Simulation summary

We ran bond-order (force field) on CdZnTe2 (space group P3m1) and found that its volume is 31 Å³/atom.